DFT results

Ba2 La3 P7 Pd9 (space group P-6, #174)
functional: r2SCAN+rVV10
mass density: 7.74 g/cm³
energy above the lowest-energy combination of other phases: 123 meV/atom
atomization energy per atom: 4.90 eV per atom
D(E_F): 0.43 per eV per atom